amorphous Si3N4 with 4.3 NH2 and 4.3 NH per nm², reaction N-H* + HfCp(NMe2)3 → N-Hf(C5H5)(NMe2)2* + HNMe2 (HfCp(NMe2)3 = (cyclopentadienyl)tris(dimethylamido)hafnium) at a full inhibitor layer of trichloro(propyl)silane (bound by Si(nPr)Cl3 + H* → SiC3H7Cl2* + HCl; 2.6 per nm²), less one molecule per cell,, 1.16 nm² cell, gas at 10 Pa by transition-state theory on r²SCAN+rVV10 (remark: not checked against measurements; its edge-sharing tetrahedra may be unusually reactive; one patch of a glass that a learned potential made; the slab has a lower form; with estimated vibrations) -> Arrhenius parameter E_a for the rate constant from the adsorbed state at 250 °C 1.77 eV, log10 of the frequency factor for reaction of the adsorbed molecule in s⁻¹ at 250 °C 8.4, lg(k/s⁻¹) for the reaction starting from the adsorbed state, 250 °C -8.7, log10 of the rate constant of the reverse reaction in s⁻¹ at 250 °C 10.3, log10 of the probability of reaction per gas-surface collision at 250 °C -22.0
I-adsorbed NiAl(110) (θ = 1.1 I/nm², initially adsorbate-free surface), reaction HI(g) → I(surface) + 1/2 H2(g), 0.92 nm² cell by RPBE//r²SCAN+rVV10 (remark: r2SCAN+rVV10 missed its lab check) -> mean energy change of the reaction on going from zero to this coverage -1.05 eV
regular Si-Si bond with added 2 F near the interface of SiO2 on Si(001), 0.2 Å into the amorphous SiO2 from interface 2 by HISS (remark: one site in one model; not checked against measurements) -> binding energy of 2 F relative to free atoms (positive = bound), in charge state 0 before and after 9.00 eV, binding energy (positive if bound) relative to 2 free F atoms (Fermi level at the VBM of Si) 9.00 eV, binding energy (positive if bound) relative to 2 free F atoms (Fermi level at mid-gap of Si) 9.00 eV, binding energy (positive if bound) relative to 2 free F atoms (Fermi level at the CBM of Si) 9.00 eV
a shorted capacitor of polar (Pca21) Hf0.5Zr0.5O2 (111) between Ru(0001) electrodes, 6 cation planes thick, ordered alloy, hcp Ru strained to fit the film, abrupt single-domain model, polarization counted from cubic fluorite, polarized from bottom to top, with one O vacancy just above cation plane 4 from the bottom (by its place in the cubic fluorite), on a site that is fourfold in the bulk, one per 45 Å², neutral cell by RPBE on r²SCAN+rVV10 geometries (remark: not checked against measurements) -> formation energy of a vacancy with respect to O2 at 0 K, without correction 5.47 eV
otherwise H-covered Si(001) with a (2×1) reconstruction, reaction Si2H6(g) → SiH3* + SiH3* (dissociative adsorption) at the two atoms of one dimer (bare Ge and bare Ge), 2.36 nm² cell by transition-state theory on r²SCAN+rVV10 (remark: this method missed its lab check on barriers) -> lg(k/s⁻¹), adsorbed state → TS, at 800 °C 8.5, lg(k/s⁻¹), adsorbed state → TS, at 1000 °C 9.1
W impurity at the Sigma 11 (113) symmetric tilt boundary about [1-10] in fcc Ir, one solute atom per 0.86 nm² by RPBE (remark: the same calculation in r2SCAN missed its lab check) -> solute binding energy at the most stable site relative to a substitutional site in bulk Ir, negative if bound -0.05 eV
cubic gallium arsenide, (V_Ga + N_As) complex, charge -1, spin 1, about Cs symmetry, nucleus: As with 3 Ga at 2.44 to 2.46 Å, with the most spin, mean of 2 alike by HSE06 -> eQV_zz/h at the ⁷⁵As nucleus 85.0 MHz, nuclear quadrupole coupling asymmetry η 0.17, net spin within the atom's Voronoi cell 0.460 electrons, PAW-sphere s spin population of the atom 0.021 electrons, local p-channel spin population (PAW-sphere projection) 0.229 electrons
Lu-substituted Al0.67Sc0.33N in the zinc blende structure, with a Lu cation site fraction of 16.7%, stress-free, one quasi-random Al24Sc16Lu8N48 cell by LDA (remark: the same calculation in HSE06 missed its lab check) -> theoretical bandgap energy (counting any defect levels) 2.4 eV
gas-phase reaction [GaPh3]2 → 2 GaPh3 by ωB97M-V//PBE0-D3(BJ) (remark: not checked against measurements; the dimer is a loose pair) -> ΔH_298K of dissociation 69.1 kJ mol⁻¹, reaction Gibbs free energy at 298 K and 1 bar 7 kJ mol⁻¹, reaction Gibbs free energy at 500 K and 1 bar -39 kJ mol⁻¹, reaction Gibbs free energy at 700 K and 1 bar -85 kJ mol⁻¹
bare TiSi2 (C54) (001), reaction HfCp2Me2 → C12H15Hf* + H* (by C-H scission; HfCp2Me2 = bis(cyclopentadienyl)dimethylhafnium), 1.57 nm² cell by r²SCAN+rVV10 (remark: this method missed its lab check on barriers; the slab has a lower form) -> E_TS relative to the separated reactants -0.81 eV, highest energy barrier from a minimum lying on the path itself 0.89 eV
an isolated pair of neutral Be and Ag atoms, lowest electronic state found, head-on collision, by centre-of-mass energy by scalar-relativistic ωB97M-V (remark: not checked against measurements) -> internuclear separation at closest approach for E = 1000 eV 0.3603 Å, internuclear separation at closest approach for E = 3000 eV 0.2233 Å
F at a subsurface interstitial site of Al(111), 2.0 F atoms/nm², most stable site 2.15 to 4.3 Å deep by BEEF-vdW on rescaled rev-vdW-DF2 geometries (remark: the same calculation in rev-vdW-DF2 missed its lab check on pure metals) -> solution energy E_sol of F relative to HF(g) − ½ H2(g) (E_sol < 0 exothermic) 0.41 eV
InGaZnO4 (IGZO) [No. 10], (Si_Ga + Si_Ga) complex, Ga and Zn ordered in rows, charge +2, Ci but nearly C2h symmetry, local vibrational mode: the 4th highest of 8 by r2SCAN (remark: its lab check passed, but had no case like this) -> harm. freq. 851 cm⁻¹, harmonic frequency with ³⁰Si replacing ²⁸Si at both Si sites of the defect 842 cm⁻¹
amorphous In-Ga-Zn oxide (In:Ga:Zn = 2:1:2), O atom (neighbours Ga at 1.90 Å (which has 3 O), In at 2.19 Å (6 O), In at 2.20 Å (6 O), Zn at 2.42 Å (6 O); 3.03 Å from the defect) at an O vacancy (charge +1; the missing O was bonded to 3 In and 1 Ga; nearest metals Ga at 1.8 Å, In at 2.4 Å, In at 2.4 Å, In at 2.5 Å and Ga at 3.6 Å) by HSE06 on r²SCAN geometries (remark: a learned potential made the glass; this form is never the stable one in HSE06) -> integrated s spin density within the atom's PAW sphere 0.004 electrons, l = 1 projected spin population in the atom's PAW augmentation sphere 0.046 electrons
a-InGaZnO (In:Ga:Zn = 1:1:4), Zn atom (bonded to 5 O; 3.71 Å from the defect) at an O vacancy holding one H (charge -1; as H on metal; the missing O was bonded to 2 Ga and 1 Zn; nearest metals Ga at 1.8 Å, Zn at 1.9 Å, Ga at 2.7 Å, Ga at 3.1 Å and Ga at 3.4 Å) by r2SCAN (remark: such values missed their lab check; a learned potential made the glass; it may ionize in a larger cell; metals trap two of the electrons, and in HSE06 such forms are almost never as stable as charge +1; the sign means little, as η is near 1) -> zinc-67 quadrupolar coupling C_Q -28.3 MHz, asymmetry parameter of the nuclear quadrupole interaction 0.90
amorphous SiO2 with 4.1 OH/nm², reaction [C6H5N]H* + MoO2Cl2 → [C6H5N]MoO2Cl* + HCl at a full inhibitor layer of aniline (bound by aniline + OH* → C6H6N* + H2O; 3.4 per nm²), 1.45 nm² cell, gas at 10 Pa by transition-state theory on optB88-vdW//r²SCAN+rVV10 (remark: not checked against measurements; one patch of a glass that a learned potential made; the slab has a lower form; with estimated vibrations) -> lg(k/s⁻¹) for the reaction starting from the adsorbed state, 400 °C -0.4
SrAu5 [No. 191], r2SCAN structure by r2SCAN -> Fermi velocity averaged over the Fermi surface 10.2 ×10⁵ m/s
clean NiSi(010) (Pnma setting, b the shortest axis), surface Ni atom (bonded to 4 Si, and to Cl of the adsorbate; 0.2 Å above the adsorbate-free surface's top heavy atom) beside intact adsorbed SiMe3Cl, coverage 0.89 per nm² by PBEsol ΔSCF on r²SCAN+rVV10 geometries (remark: its lab check passed, but had no case like this; the thin slab distorts; the surface is metastable, as it has a lower form; its calibration, in a metal, may not carry over; at best metastable, as a reacted form is lower) -> Ni 2p3/2 XPS peak position on a Fermi-referenced binding-energy scale calibrated with one measured line 852.82 eV
the reaction Ru(dmbd)(CO)3(g) → Ru(s) + 5 C(s) + 3/2 CO2(g) + 5/2 CH4(g), dmbd: 2,3-dimethylbutadiene by optB88-vdW//rev-vdW-DF2 (remark: this method missed its lab check, putting depositions too far uphill) -> ΔE_elec of reaction -3.24 eV, Gibbs free energy change at 200 °C for gaseous reactants and products each at 1 bar -4.90 eV, Gibbs free energy change at 300 °C for gaseous reactants and products each at 1 bar -5.21 eV, Gibbs free energy change at 400 °C for gaseous reactants and products each at 1 bar -5.51 eV
amorphous In-Zn oxide (In:Zn = 1:2), O atom (bonded to 1 In and 3 Zn; 2.98 Å from the defect) at an O vacancy (charge 0; the missing O was bonded to 2 In and 2 Zn; nearest metals In at 2.0 Å, Zn at 2.0 Å, Zn at 2.1 Å, In at 2.4 Å and Zn at 3.4 Å) by r2SCAN (remark: such values missed their lab check; a learned potential made the glass; it may ionize in a larger cell; the sign means little, as η is near 1) -> ¹⁷O QCC (C_Q) -1.84 MHz, asymmetry parameter of the nuclear quadrupole interaction 0.93
Rh (rhodium metal) [No. 225], Ga on Rh's site at the 1/2⟨110⟩ 60° dislocation, Burgers vector 1/2⟨110⟩, line along ⟨110⟩, glide plane (111), one defect per 8.0 Å of line by PBEsol -> d_NN(Ga) in the bulk 2.67 Å, Lowdin charge of Ga, bulk -0.69 e
amorphous indium aluminum zinc oxide with In:Al:Zn = 3:1:2 by HISS (remark: a learned potential made the glass; not checked against measurements; larger cells give narrower gaps) -> theoretical band gap counting localised tail states as part of the bands 3.36 eV
amorphous SiO2 containing one OH for every six silicon atoms (simulated as Si36O75H6), one He atom, at one cell's bottleneck, in a ring of 9 Si and 9 O atoms, centred 2.05 Å from the nearest atom of the undisturbed glass, closest contact He to O 2.33 Å, at the transition state by r²SCAN+rVV10 (remark: the glass is a bond-switching model) -> maximum guest harmonic frequency in the frozen-host approximation 470 cm⁻¹, 2nd largest harmonic wavenumber of the guest species with the host immobilized 230 cm⁻¹
gas-phase dissociative electron attachment e⁻ + BEt → B + C2H5⁻ by r²SCAN-D4//ωB97X-D3(BJ) (remark: not checked against measurements) -> thermodynamic threshold (T = 0 K) 3.93 eV
gas-phase dissociative ionization e⁻ + Ga(OMe)3 → Ga(OMe)2⁺ + OCH3 + 2 e⁻ by PBE0-D3(BJ)//ωB97X-D3(BJ) (remark: not checked against measurements) -> thermodynamic threshold (T = 0 K) 10.89 eV
single Cu adatom at a B-type step on Cu(111) with 50% Co in the edge row, at every other site by r²SCAN+rVV10 (remark: the added element's arrangement is assumed) -> energy at the lower step edge relative to the terrace -0.734 eV
Si(001)-(2×1):H with one C atom immediately below the reaction site, which is itself not part of the H coverage, reaction SiHCl3(g) → SiHCl2* + Cl* (dissociative adsorption) at the two atoms of one dimer (bare Si and bare Si), 2.36 nm² cell by RPBE//r²SCAN+rVV10 (remark: not checked against measurements) -> adsorption energy of the reactant before it reacts (negative values mean binding) 0.21 eV, product energy referenced to the separated reactants -1.61 eV
CH3N(C)CH3 on the (110) surface of tungsten by r²SCAN+rVV10//rev-vdW-DF2 (remark: the same calculation in rev-vdW-DF2 missed its lab check) -> formation energy taking CH4(g), NH3(g) and H2(g) as reference states 1.84 eV
Mo [Im-3m], free-standing 0.6 nm diameter [111] nanowire, 5 atoms per repeat by PBEsol on rescaled r²SCAN geometries -> g(E_F), electronic density of states per atom at the Fermi level 0.940 states/(eV atom)
SiHI(ads) → SiI(ads) + H(ads) on Ni-terminated δ-Ni2Si(100) (axes b < a < c) by rev-vdW-DF2 (remark: not checked against measurements; a bond is so stretched that an adsorbate may be little more than its pieces) -> ΔE of reaction with adsorbates at infinite separation 0.11 eV
otherwise H-terminated Ge(001)-(2×1) with one P atom as the dimer partner of the first atom, reaction Cl* + H* → HCl(g) (recombinative desorption) at neighbouring atoms of two dimers in one row (Ge-Cl and Ge-H), no H on P, 2.56 nm² cell by HSE06-D3(BJ)//r²SCAN+rVV10 (remark: not checked against measurements) -> reaction energy to the separated products 2.24 eV, reaction energy ΔE before by-product desorption, products adsorbed 1.83 eV, energy required to desorb the gaseous product 0.41 eV
gas-phase reaction Ge(OMe)4 + HF → GeF(OMe)3 + MeOH by PBE0-D3(BJ) (remark: not checked against measurements; the barrier from the reactants' complex may be much higher) -> single-step enthalpy of the transition state relative to separated reactants at 298 K 18.7 kJ mol⁻¹, Eyring activation entropy of one step at 298 K and 1 bar, with separated reactants as reference -153 J/(mol K)